First-principles data

* gas-phase reaction In(NMe2)3 → InH(NMe2)2 + MeN=CH2: ωB97M-V//PBE0-D3(BJ) (remark: not checked against measurements) ΔG (500 K, 1 bar) -14 kJ mol⁻¹